Computed values

With GGA-PBEsol, we obtain for Mo at the Σ11 (113)[1-10] symmetric tilt grain boundary in fcc Rh (one solute atom per 0.84 nm²) (remark: the same calculation in r2SCAN missed its lab check) a segregation energy at the most stable site, relative to a substitutional site in bulk Rh (negative = favorable segregation) of -0.01 eV.
Calculations on the reaction NMe2* → MeN=CH2* + H* (ligand's decomposition on a metal; following HNMe2 → NMe2* + H) on clean molybdenum (110) surface (1.12 nm² simulation cell) with RPBE//r2SCAN+rVV10 (remark: not checked against measurements) yield a net energy change on reaction, ΔE of -0.28 eV and a reaction energy to the product, at the best site found of -0.68 eV.
Calculations on the CHCl₂ + F channel of gas-phase CHFCl₂ dissociation with CCSD(T)//ωB97X-D3(BJ) (remark: not checked against measurements) yield a bond strength (BDE, 0 K) of 4.62 eV.
Calculations on CCC adsorbed on the Al-terminated RuAl(100) surface with RPBE//rev-vdW-DF2 (remark: the same calculation in rev-vdW-DF2 missed its lab check) yield an E_f (vs. CH₄(g), H₂(g)) of 7.03 eV.
With HSE06 on r2SCAN geometries, we obtain for an O atom (neighbours Ga at 1.79 Å (which has 3 O), Zn at 1.97 Å (5 O), Zn at 2.00 Å (5 O); 2.6 Å from the defect) at an O vacancy (charge +1; the missing O was bonded to 1 In, 1 Ga and 2 Zn; nearest metals Ga at 1.9 Å, Zn at 2.0 Å, In at 2.5 Å, Zn at 2.6 Å and Zn at 3.3 Å) in amorphous InGaZnO₄ (remark: a learned potential made the glass; it may ionize in a larger cell; this form is never the stable one in HSE06) a s-projected atomic spin population (PAW sphere) of 0.007 electrons and a p component of the local spin magnetization in the PAW sphere of 0.055 electrons.
Calculations on wurtzite GaN with Sc on 16.7% of the cation sites ((0001) film at +1% biaxial strain, one quasi-random Ga40Sc8N48 cell, single domain) with LDA (remark: not checked against measurements) yield a piezoelectric stress coefficient e33 of 1.49 C/m², a piezoelectric stress coefficient e31 of -0.45 C/m², a piezoelectric stress coefficient e15 of -0.25 C/m² and an e31,eff of a substrate-clamped thin film of -1.04 C/m².
Calculations on the 90° Shockley partial on (0001) in SiC (carborundum) in P6₃mc (4H polytype, Burgers vector 1/3⟨1-100⟩, line along ⟨11-20⟩, glide plane (0001), core structure: glide set, with the double-period reconstruction, dipole array with cores 19 Å apart) with HSE06 on r2SCAN geometries (remark: this method missed its lab check) yield a highest occupied level relative to the bulk VBM, over both cores (bulk band gap 3.14 eV) of 0.49 eV and a lowest empty electronic level of the two cores, referenced to the bulk Ev (Eg,bulk = 3.14 eV) of 2.91 eV.
Calculations on the reaction [C2H5O]* + Mo(NtBu)2(NMe2)2 → NMe2* + [C2H5O]Mo(NtBu)2(NMe2) (Mo(NtBu)2(NMe2)2 = bis(tert-butylimido)bis(dimethylamido)molybdenum) at a full inhibitor layer of ethanol (bound by EtOH + OH* → C2H5O* + H2O; 5.4 per nm²), less one molecule per cell, on amorphous Al2O3 with 7.2 OH per nm² (1.11 nm² cell, gas at 10 Pa) with transition-state theory on HSE06-D3(BJ)//r2SCAN+rVV10 (remark: not checked against measurements; crowded by its periodic images; from a constrained structure, not a true saddle; one patch of a glass that a learned potential made; the constraint may raise the top; the slab has a lower form; with estimated vibrations) yield an activation energy for reaction out of the adsorbed state from the Arrhenius equation at 250 °C of 1.99 eV and a lg(k/s⁻¹) for the reaction starting from the adsorbed state, 250 °C of -11.1.
With rev-vdW-DF2//r2SCAN+rVV10, we obtain for trimethylaluminium adsorbed on Cu(111) (clean surface) (0.88 nm² periodic slab model) (remark: this method missed its lab check on desorption) an energy of molecular adsorption, with negative values meaning bound of -0.74 eV.
With one-shot HSE06 on r2SCAN+rVV10 orbitals and geometries, we obtain for a free-standing wurtzite (P6_3mc) AlN(11-20) slab with 3 cation layers (pristine surface) (remark: not checked against measurements; the k-mesh can miss a band edge) an Eea relative to the bulk conduction-band edge (mean of both sides) of 0.94 eV.
With r²SCAN, we obtain for interstitial fluorine adjacent to antimony incorporated on the silicon sublattice in zinc-blende SiGe in F-43m (alloy with ordered site occupancies, energetically preferred defect structure taken separately for each charge) (remark: not checked against measurements) a relaxation volume of the defect with charge 0 of 19.1 Å3, a lower bound over defect orientations of the formation energy change per unit tensile biaxial strain in the (001) plane, defect charge 0 of -131 meV/%, a (dE_f/dε_∥)_max over orientations, (001) biaxial strain, tension positive, q = 0 of -130 meV/%, a minimum ∂E_form/∂ε over orientations, uniaxial tension along [110] with lateral relaxation, charge state 0 of -76 meV/% and a dE_f/dε for uniaxial stress ∥ [110] (ε > 0 in tension, q = 0, max. over orientations) of -50 meV/%.
Calculations on layered hexagonal (held flat) Ga0.75Sc0.25N with Al on 50% of the cation sites (stress-free, one quasi-random Al24Sc12Ga12N48 cell) with LDA (remark: not checked against measurements) yield an energy above the wurtzite phase of 135.9 meV per formula unit.
Calculations on an O atom (bonded to 4 In; 3.64 Å from the defect) at an O vacancy holding one H (charge -1; as H on metal; the missing O was bonded to 4 In; nearest metals Ga at 1.6 Å, In at 2.2 Å, In at 2.3 Å, In at 2.6 Å and In at 3.7 Å) in amorphous In-Ga oxide (In:Ga = 3:1) with r²SCAN (remark: not checked against measurements; a learned potential made the glass; it may ionize in a larger cell; metals trap two of the electrons, and in HSE06 such forms are almost never as stable as charge +1; without the cell's charged background, about 0.2 eV higher per unit of positive charge; with the core hole its sign may differ) yield an initial-state O 1s core-level binding energy shift relative to the O average in the defect-free film of 0.21 eV and a change in the atom's initial-state O 1s binding energy on introducing the defect of -0.20 eV.
With rev-vdW-DF2, we obtain for the SiICH₂CHCH₂* → CH₂CHCH₂* + SiI* step on the Si-terminated PtSi(011) surface, indexed with b < a < c (remark: this method missed its lab check) an activation energy from the adsorbed reactant of 0.59 eV.
With rev-vdW-DF2//r2SCAN+rVV10, we obtain for the removal of one surface atom as H2O(g) on initially bare wurtzite ZnO(10-10) slab with 4.5 adsorbed HF per nm² (in-plane supercell area: 1.34 nm2) (remark: not checked against measurements; a rebuilt layer, which a real surface needn't reach; an upper bound) a ΔE_removal at the most favorable site found, with any ligands drawn from the surface of 1.50 eV.
Calculations on the etch step (*O)3SiBr + HF(g) + H2O(g) → (*O)2SiBrF + *OH + H2O(g) (HF breaking the Si-O back bond, with H2O as the proton's relay) on α-cristobalite SiO₂(101) slab terminated by 4.9 single Si–OH groups per nm² of surface (lateral cell size: 1.63 nm²) with RPBE//r2SCAN+rVV10 (remark: r2SCAN+rVV10 missed its lab check on barriers) yield an energy barrier from the adsorbed reactants to the transition state of 1.63 eV, a TS energy relative to isolated reactants of 0.87 eV and an activation energy Ea of the reverse reaction from an intermediate of 0.26 eV.
With r2SCAN+rVV10, we obtain for the reaction AsH3(g) → AsH2* + H* (dissociative adsorption) at the two atoms of one dimer (bare Si and bare Si) on clean Si(001)-2×1 with one Sn atom just underneath the site (2.36 nm² simulation cell) a bond distance of the new As-Si bond in the product state of 2.38 Å and a bond distance of the new H-Si bond in the product state of 1.49 Å.
With r2SCAN+rVV10, we obtain for the Rh(001)/Pca2_1-Hf₀.₅Zr₀.₅O₂(001)/Rh(001) junction in short circuit (8 cation planes in the ordered alloy film, lattice mismatch taken up by straining the fcc rhodium, sharp-interface monodomain model, polarization relative to the cubic fluorite parent) (remark: not checked against measurements; the electrode is strained by up to 6.2%; an electrode reconstructed) a Pz(film center)/Pz(bulk) of 112 %.
Calculations on a rutile cell of 8 TiO₂ formula units in which zirconium replaces 1 of the titanium atoms (P1 film, (110) orientation, epitaxially clamped to RuO₂) with r2SCAN+rVV10 (remark: not checked against measurements; functionals give different space groups; for one orientation of the dopants) yield an effective coordination number (ECN) of zirconium of 5.7, a maximum Zr displacement from the ideal position of 0.21 Å and a maximum O displacement from the ideal position of 0.18 Å.
With optB88-vdW, we obtain for C (carbon) in P6₃/mmc (graphite-type structure, uniaxial tension along [0001], all other stress components relaxed) (remark: the same calculation in r2SCAN+rVV10 missed its lab check) an ideal tensile strength (first maximum of the true stress) of 2.36 GPa.
Calculations on a random distribution of Co on the Al sublattice of CoAl (cobalt monoaluminide) in Pm-3m (defect site fraction 11.8/100 overall, 24% on Al sites, FM initial guess, static ions, mean over x, y and z, σ = σ_↑ + σ_↓) with PBEsol + Kubo-Greenwood (remark: not checked against measurements; spin mixing could raise it severalfold; functionals differ widely on it) yield a residual (zero-temperature) resistivity of 80.6 micro-ohm cm and a concentration-normalised residual resistivity of the defects of 6.8 μΩ cm per % of sites.
With LAK on r2SCAN geometries, we obtain for an In atom (bonded to 5 O; 3.08 Å from the defect) (the lower in coupling of 2 such) at an O vacancy holding one H (charge -1; as H on metal; the missing O was bonded to 1 In, 2 Ga and 1 Zn; nearest metals Ga at 1.3 Å, In at 1.7 Å, Zn at 2.7 Å, Ga at 3.1 Å and Zn at 3.3 Å) in amorphous oxide with a metal composition of In:Ga:Zn = 2:1:3 (remark: such values missed their lab check, which had only other elements; a learned potential made the glass; metals trap two of the electrons, and in HSE06 such forms are almost never as stable as charge +1) a ¹¹⁵In NQCC (C_Q) of -257 MHz.
Calculations on CCHCHCC(CHC)CHO adsorbed on the Ru (10-15) facet with rev-vdW-DF2 yield an adsorbate net charge from Bader charge analysis of -2.09 e, a change in work function due to adsorption of one adsorbate per 1.35 nm² of -0.25 eV and a harmonic ν_max of the adsorbate of 3015 1/cm.
Calculations on the reaction (Cp)* → CHCHCHCHCH* on Si-terminated NiSi2(111) with rev-vdW-DF2 (remark: this method missed its lab check) yield an activation energy from the adsorbed reactant of 1.66 eV.